Calculated properties

Task: estimate the DFT (PBEsol) result for LiMgAg2 (P4/mmm) (remark: doubtful: it includes the strain energy of another functional's geometry).
Answer: energy of mixing from MgAg and LiAg in the Pm-3m structure 4.041 meV/atom